Calculated properties

r²SCAN+rVV10 + transition-state theory with a kT/h prefactor predicts that a dangling bond on an As atom back-bonded to one As, one Ga and one In, near the interface between Al2O3 and In0.5Ga0.5As(001) terminated by As (1.3 Å into the In0.5Ga0.5As from interface 1, the upper As-terminated (001) face of In0.5Ga0.5As against Al2O3, total charge 0, reaction: As-H + H′2 → As-H′ + HH′) (remark: one path at one site in one model; not checked against measurements) has a log10(k_forward [s⁻¹]), ZPE included, at 125 °C of -12.9, a log10(k_forward [s⁻¹]), ZPE included, at 400 °C of -2.1, a decadic logarithm of the ZPVE-corrected rate constant of the reverse reaction in s⁻¹ at 125 °C of -7.5 and a decadic logarithm of the ZPVE-corrected rate constant of the reverse reaction in s⁻¹ at 400 °C of 1.0.

r²SCAN+rVV10 on rescaled r²SCAN geometries gives diffusion of interstitial F in cubic intermetallic RuAl in Pm-3m (remark: not checked against measurements) a migration energy for three-dimensional diffusion excluding zero-point energy of 0.11 eV and a 3D diffusion barrier with r2SCAN zero-point correction of 0.09 eV.

r²SCAN+rVV10 gives Pd on Fe(100) in pseudomorphic registry (remark: this method missed its lab check on wetting; this method wrongly makes the bulk metal magnetic) a ΔE per atom for adding monolayer 1 from unstrained bulk metal (< 0 for wetting) of -0.69 eV, a formation energy per atom of monolayer 2 relative to the unstrained bulk metal of 0.11 eV, a formation energy per atom of monolayer 3 relative to the unstrained bulk metal of 0.05 eV and a difference in surface energy between the 1 ML-covered and clean substrate, film atoms referenced to the bulk metal of -1.35 J m-2.

rev-vdW-DF2 predicts that HCO adsorbed on the Co (0001) facet has a net adsorbate charge (Bader partitioning of the electron density) of -0.64 e, a work-function difference between the surface with and without the adsorbate, one adsorbate per 0.85 nm² of -0.20 eV and a largest harmonic frequency of the adsorbed species of 2916 1/cm.

r²SCAN+rVV10 gives the etch step (*Ge)2GeCl2 + HCl(g) → (*Ge)GeCl3 + *GeH (HCl breaking the Ge-Ge back bond; once the site has reacted with 1 HCl) on Ge(100)-(2×1), with one Cl on each dimer atom (1.28 nm² cell) (remark: includes the strain of a crowded layer) a ZPE(TS) − ZPE(adsorbed state) of -0.04 eV, a ΔZPE of the transition state relative to the separated reactants of -0.01 eV, a ΔZPE of adsorption before reaction of 0.02 eV and a ΔE_ZPE for the reaction, from isolated reactants to product of 0.06 eV.

transition-state theory on optB88-vdW//r²SCAN+rVV10 gives the reaction O-H* + MoO2Cl2 → O-MoO2Cl* + HCl at a full inhibitor layer of butylphosphonic acid (bound by BuPO3H2 + OH* → PC4H10O3* + H2O; 4.5 per nm²), less one molecule per cell, on hydroxylated monoclinic ZrO2 (-111) surface with a bridging OH density of 4.5 nm⁻² (supercell area 1.33 nm², p_gas = 10 Pa) (remark: not checked against measurements; from a constrained structure, not a true saddle; the reference layer relaxed to a lower form; with estimated vibrations) a common logarithm of the net per-site reaction rate in s⁻¹ at 250 °C, competition from other reactions ignored of -5.1, a common logarithm of the net per-site reaction rate in s⁻¹ at 400 °C, competition from other reactions ignored of -4.3 and a common logarithm of the net per-site reaction rate in s⁻¹ at 550 °C, competition from other reactions ignored of -3.8.

r²SCAN ΔSCF gives an In atom (with a share of the trapped electrons; neighbours O at 2.15, 2.17, 2.19 and 2.36 Å; nearest metal In at 3.11 Å; 3.06 Å from the defect) at interstitial H (charge -1; as a hydroxyl; nearest metals Zn at 2.4 Å, In at 2.6 Å, In at 2.7 Å, In at 2.7 Å and In at 2.8 Å) in amorphous 5:1:3 indium-gallium-zinc oxide (remark: not checked against measurements; a learned potential made the glass; it may ionize in a larger cell; metals trap two of the electrons, and in HSE06 such forms are almost never as stable as charge +1; without the cell's charged background, about 0.2 eV higher per unit of positive charge) an In 3d core-level binding energy shift relative to the In average in the defect-free film of -0.62 eV.

r²SCAN predicts that the point defect V_Al in cubic intermetallic NiAl in Pm-3m (remark: this method missed its lab check on diffusion in compounds; its lowest form is Ni vacancy plus Ni on Al's site) has an activation energy for migration of 2.06 eV, a diffusion activation energy Q, E_f + Em, stoichiometric composition at 300 °C of 3.37 eV and a migration barrier Em (reference: lowest metastable intermediate on the minimum-energy path) of 1.57 eV.

r²SCAN gives an O atom (bonded to 1 Ga and 3 Zn at 1.92 to 2.24 Å) in amorphous 1:1:4 indium-gallium-zinc oxide (defect-free quenched configuration #1) (remark: such values missed their lab check; a learned potential made the glass) a ¹⁷O quadrupole coupling C_Q (eQV_zz/h) of 1.69 MHz and a η (EFG) of 0.56.

PBEsol predicts that H at the Ir/β-Si3N4 coincidence phase boundary, (111) plane of Ir against (0001) plane of β-Si3N4 (interfacial solute density of one atom per 1.60 nm², 25:3 surface cells in coincidence at 30°, Si3N4 side strained by 3.2% and 3.2%) (remark: not checked against measurements; an idealized interface, with no sites tried inside the Si3N4) has an E_seg,min (from a bulk Ir interstitial site, negative if bound) of -1.32 eV.

r²SCAN+rVV10 gives the reaction Si-O + H2O → Si-OH + H-O of one molecule with one Si-O bond in amorphous silicon oxycarbide with 9% C and no H (modelled as Si42C10O64) (at one 1.63 Å bond picked as typical, with the attacked Si bonded to 3 O and 1 C, and the leaving O to 2 Si at an angle of 139° to the bond, before the molecule comes) (remark: the glass is a bond-switching model) a net charge on the attacked Si by Bader partitioning of 3.07 e and a Bader charge on the leaving O atom of -1.63 e.

r²SCAN predicts that a Zn atom (bonded to 4 O; 3.89 Å from the defect) at an O vacancy holding one H (charge -1; as H on metal; the missing O was bonded to 1 Ga and 3 Zn; nearest metals Zn at 1.8 Å, Zn at 1.9 Å, Zn at 2.0 Å, Ga at 3.0 Å and In at 3.3 Å) in InGaZnO4 (amorphous) (remark: such values missed their lab check; a learned potential made the glass; it may ionize in a larger cell; metals trap two of the electrons, and in HSE06 such forms are almost never as stable as charge +1; the sign means little, as η is near 1) has a ⁶⁷Zn NQCC (C_Q) of 11.7 MHz and a η (EFG) of 0.94.

HSE06-D3(BJ)//r²SCAN+rVV10 predicts that tricarbonyl(1,3-cyclohexadiene)ruthenium adsorbed on a full inhibitor layer of (dimethylamino)trimethylsilane (bound by SiMe3(NMe2) + H* → SiC3H9* + C2H7N; 0.7 per nm²) on methylated amorphous SiO2 (a model of SiOCH), with 2.8 Si-CH3 and 1.4 OH per nm² (1.45 nm² cell) (remark: not checked against measurements; one patch of a glass that a learned potential made; the slab may have a lower form) has a molecular adsorption energy (negative if bound) of -0.70 eV.

ωB97X-D3(BJ) predicts that gaseous PtCl2 (name: platinum dichloride) has a harmonic frequency 1 of 4 (lowest to highest) of 75 1/cm, a harmonic frequency 2 of 4 (lowest to highest) of 75 1/cm, a harmonic frequency 3 of 4 (lowest to highest) of 412 1/cm and a harmonic frequency 4 of 4 (lowest to highest) of 437 1/cm.

r²SCAN+rVV10 predicts that a substrate-free HfO2 film 4 cation layers thick, cut parallel to the (100) plane of the tetragonal P42/nmc crystal (orientation given in the axes of a 3.6 × 3.6 × 5.2 Å cell, both faces clean) (remark: not checked against measurements; the film left that phase as it relaxed, and what it became depends on the search) has a surface excess energy per unit area relative to the parent crystal, averaged over both sides of 1.528 J m-2, an energy above the bulk monoclinic (P21/c) polymorph of 1004.5 meV per cation and an absolute difference in E_vac between the top and bottom surfaces of 0.00 eV.

r²SCAN+rVV10 predicts that CO on P's site in free-standing monolayer phosphorene has an equilibrium charge state at midgap of 0.00 e.

r²SCAN predicts that a C_Si-As_Si pair in c-Si (charge -1, C3v symmetry, local vibrational mode: the only one, 2-fold degenerate) has a mode kinetic energy fraction on the defect C of 0.81, a fraction of the mode's kinetic energy on a Si atom 1.86 Å from the defect's C atom (larger fraction of 2 such atoms) of 0.07, a fraction of the mode's kinetic energy on a Si atom 1.86 Å from the defect's C atom (smaller fraction of 2 such atoms) of 0.07 and a fraction of the mode's kinetic energy on a Si atom 1.88 Å from the defect's C atom of 0.06.

LAK predicts that tetragonal intermetallic ScCu2 in I4/mmm (remark: not checked against measurements) has a spin-summed Fermi surface area of 21.3 Å⁻², an average carrier speed at the Fermi level of 6.40 ×10⁵ m/s and a Fermi-level DOS per atom of 0.348 states/(eV atom).

rev-vdW-DF2 gives SiH2I2 adsorbed on Ni/Si-terminated NiSi(010) (axes b < a < c) (remark: some starts fell apart, so it may be short-lived) a ΔE_ZPE,ads of -0.04 eV, a net adsorbate charge (Bader partitioning of the electron density) of -0.11 e, a work-function difference between the surface with and without the adsorbate, one adsorbate per 1.16 nm² of -0.16 eV and a largest harmonic frequency of the adsorbed species of 1501 1/cm.

transition-state theory on r²SCAN+rVV10 gives the reaction Si-O + NH3 → Si-NH2 + H-O of one molecule with one Si-O bond in organosilica glass (SiCOH) with Si:CH3 = 3:1 (model composition Si30C10O55H30) (site selected as typical, Si–O distance 1.6 Å, first shell of 4 O for the attacked Si and 2 Si for the leaving O, Si–O–Si = 153°) (remark: not checked against measurements; the glass is a bond-switching model; may be several orders of magnitude too high; rough, as the saddle's unstable mode wasn't resolved; no tunnelling or back reaction) a log10 of the first-order rate constant in s⁻¹ at 25 °C for a molecule adjacent to the bond of 4.1 and a log₁₀ k_eff (effective rate per bond in s⁻¹, equilibrium with 1 bar gas, 25 °C) of -26.5.

r²SCAN+rVV10//rev-vdW-DF2 gives solid SiF4 (molecular crystal, space group I-43m, 1 formula unit per primitive cell, hypothetical packing copied from the Ge analogue) (remark: the same calculation in rev-vdW-DF2 missed its lab check on differences between like compounds) a vibrationless sublimation energy Δ_subE at 0 K of 42.0 kJ/mol and a sublimation enthalpy ΔH_sub at 298 K of 37.2 kJ/mol.

optB88-vdW//rev-vdW-DF2 predicts that the reaction cod* → cyclo[CH2CH2CHCHCH2CHCHCH]* + H* on Rh(111) (cod: 1,5-cyclooctadiene) (remark: not checked against measurements) has a ΔE_rxn (species adsorbed separately) of -0.54 eV.

HSE06 ΔSCF gives a Si atom (bonded to 3 O at 1.60 to 1.63 Å and 1 N at 1.70 Å; 3.0 Å from the defect's centre; 0.9 Å into the amorphous Si4O5N2 from the interface) at an N vacancy (charge -1; 3.0 Å into the amorphous Si4O5N2 from the interface) in a stack of Si(001) with an overlayer of Si4O5N2 (remark: atoms' shifts narrowly missed their lab check; one small model of the interface; atoms move off their sites; the frozen core made Si's shifts 12% too large in test molecules) a Si 2p chemical shift relative to the same atom in the absence of the defect of -0.08 eV.

LC-ωPBE predicts that a germanium dangling bond backed by three germanium atoms near the interface between nitrided GeO2 and (001) germanium (0.9 Å into the Ge from interface 2, total charge 0, reaction: Ge• + H2 → Ge-H + H) (remark: one path at one site in one model; the released atom ends up bonded, not free; not checked against measurements) has an activation barrier in the forward direction of 1.47 eV, a reverse barrier of 0.78 eV and an energy difference between final and initial states, E_f − Ei of 0.69 eV.

RPBE//rev-vdW-DF2 predicts that Mo(NH3)Cl2 on β-Mo2N(001) with both Mo and N atoms in the terminating layer (remark: the same calculation in rev-vdW-DF2 missed its lab check) has a formation energy relative to Mo(s), HCl(g), NH3(g) and H2(g) of -2.56 eV.

BEEF-vdW on rescaled rev-vdW-DF2 geometries predicts that F in place of one Si atom 0.5 Å below the Si-terminated tetragonal WSi2(112) surface (F relaxes off the site) (remark: the same calculation in rev-vdW-DF2 missed its lab check on pure metals; a whole plane shifted sideways, so it may depend on the slab's size; metastable, as the impurity lies lower away from the site) has a substitutional formation energy E_f (μ_F from gaseous HF minus 1/2 H2, μ_Si from bulk solid Si) of -0.10 eV and a seg. energy (ref. like site at depth 4.4 Å, negative favors this site) of -3.65 eV.

PBEsol ΔSCF on r²SCAN+rVV10 geometries predicts that a surface W atom (bonded to H and 10 W; level with the adsorbate-free surface's top heavy atom; one of 2 alike) beside the adsorbed product of the step aniline → NHPh* + H* (aniline dissociates at a bond to H) on clean W(110) surface (surface coverage 0.88 nm⁻²) (remark: its lab check passed, but had no case like this; the product may have lower forms) has an EB(W 4f7/2) (EF = 0, calibrated to one experimental line) of 31.20 eV and a W 4f7/2 binding energy shift relative to the substrate peak of -0.19 eV.

r²SCAN + T-matrix and Boltzmann transport predicts that the point defect Zn_Ga in zinc-blende GaP in F-43m (defect charge -1, concentration 1e20 cm⁻³, carrier-phonon scattering not included) (remark: this method missed its lab check on dopants that give free carriers; the defect's scattering is probably a little low) has a lattice thermal conductivity suppression (1 − κL/κL,0) at 300 K of 11 % and an increase in thermal resistivity at 300 K of 1.2 m K/kW.

harmonic transition-state theory on optB88-vdW//rev-vdW-DF2 predicts that the reaction Mo(CH2CHCH2)Cp(CO)2* + O* → Mo(cyclo[CCHCHCHCH])(CH2CHCH2)(CO)2* + OH* on Mo(111) (remark: the same calculation in rev-vdW-DF2 missed its lab check on barriers) has a log₁₀(k_−1/s⁻¹), reverse step, per site with θ = 1 for each reacting adsorbate, T = 300 °C of 5.4.

r²SCAN predicts that polar orthorhombic (Pca21) Hf0.5Zr0.5O2 with La on 3.12% of the cation sites, Al on 3.12% of the cation sites and compensating vacancies on 1.56% of the O sites (stress-free, one quasi-random Hf15Zr15LaAlO63 cell, uniform polarization reversal with oxygen crossing the cation planes, through Pbcm) (remark: the same calculation in r2SCAN+rVV10 missed its lab check; real films switch at far lower fields) has a theoretical intrinsic coercivity from the steepest slope of the polarization-reversal path, forward of 18.3 MV/cm and a theoretical intrinsic coercivity from the steepest slope of the polarization-reversal path, backward of 15.4 MV/cm.

scalar-relativistic r²SCAN gives the helium–cadmium neutral-atom pair in isolation (energetically most favorable electronic state identified) an E_HOMO at R = 0.07 Å of -4.28 eV, an E_HOMO at R = 0.1 Å of -4.22 eV, an E_HOMO at R = 0.125 Å of -4.19 eV, an E_HOMO at R = 0.15 Å of -4.18 eV, an E_HOMO at R = 0.2 Å of -4.16 eV and an E_HOMO at R = 0.25 Å of -4.05 eV.

PBEsol predicts that polar orthorhombic Hf0.5Zr0.5O2 with Ti substituting for 12.5% of the cations (stress-free, one Hf14Zr14Ti4O64 SQS, monodomain, 1 = long axis, 3 = polarization direction with fluorite as the nonpolar reference) (remark: not checked against measurements) has a piezoelectric modulus e31 of -3.21 C/m², a piezoelectric modulus e32 of -2.37 C/m², a piezoelectric modulus e15 of -0.54 C/m² and a piezoelectric modulus e24 of 0.76 C/m².